- perovskite LaNiO$_3$ in R$\bar{3}$c, vanadium on the Ni site, 1 of 8 replaced: DFT-LDA spin polarization near E$_F$ -20.62 %, total magnetization of the cell 4.188 Bohr magnetons, maximum local spin moment 0.945 Bohr magnetons